DFT results

hexagonal zirconium carbide (ZrC) (space group P63mc) by WC (remark: doubtful) → density of electronic states g(E) within roughly 0.2 eV on either side of the Fermi level 0.071 states/eV per atom
face-centered cubic Pt, ε_biax = -0.5% in the (001) plane by GGA-PBE → density of electronic states g(E) within roughly 0.2 eV on either side of the Fermi level 1.882 states/eV per atom, average Fermi velocity 4.011 10⁵ m/s, E_strained − E_unstrained 0.414 meV/atom, mean biaxial stress (tension positive) -0.977 GPa
magnesium iodide (MgI2), sheet by GGA-PBE → ionization energy 6.3 eV
Zn5S2Se2Te (space group R3m) by RPBE → E_form -0.6 eV atom⁻¹
orthorhombic LaSbO4 (space group Cmc21) by GGA-PBE (remark: doubtful: it includes the strain energy of another functional's geometry) → E_form -2.0 eV atom⁻¹
monoclinic ordered W0.75Mo0.25SSe (space group Cm), ε_biax = +0.8% in the (100) plane by PBE0@PBE → computed band gap 1.9 eV
monoclinic ordered In0.5Ga0.25Al0.25As (space group Pm), ε_biax = +1.5% in the (100) plane by SevenNet-l3i5 (machine-learned potential) → mean atomic volume 27 Å^3/atom
tetragonal Fe-Co-Mn-Ni compound Fe5Co2MnNi2 (space group P4/mmm), -1% uniaxial deformation along [100] by CHGNet 0.3.0 (machine-learned potential) → mean atomic volume 11 Å^3/atom
corundum-type V2O3, uniaxial [0001] strain of +3%, laterally clamped by PET-OMat-S (machine-learned potential) (remark: doubtful: it relaxed to a cell whose proportions differ from the given one's by over 8%) → E_strained − E_unstrained 7.793 meV/atom, applied uniaxial stress (σ > 0 for tension) 7.785 GPa
rhombohedral In2CTe (space group R3m), ε_biax = -1% in the (0001) plane by PET-MAD-S 1.6 (machine-learned potential) → mean atomic volume 24 Å^3/atom
trigonal ordered In0.5Al0.5N (space group P3m1) by GW (G₀W₀@PBE) → computed band gap 2.0 eV [experiment: In0.5Al0.5N (alloy, wurtzite, P63mc): optical gap = 2.56 eV (film, sputtered on sapphire, degenerate n-type 10^20-10^21 cm-3, Burstein-Moss shifted)]
InAl2N3 (space group P63mc) by HSE06@PBE → computed band gap 2.4 eV
AuCuSn8 (space group C222), +1% uniaxial strain along [010], other dimensions held by GGA-PBE (remark: doubtful: the k-mesh, or the interpolation on it, may be too coarse) → mean NN distance 2.830 Å, minimum first-shell distance around Sn 2.812 Å, d_max from Sn to its first coordination shell 3.143 Å
Pb2BiNbO6 (space group P4/mmm), at 2 GPa by DFT-LDA → density of electronic states g(E) within roughly 0.2 eV on either side of the Fermi level 0.222 states/eV per atom
GeSe, sheet, in-plane strain: -1.5%, biaxial by DFT-LDA → conduction band minimum below the vacuum level 3.6 eV
Hg4Se3Te (space group P3m1) by DFT-LDA → mean atomic volume 30 Å^3/atom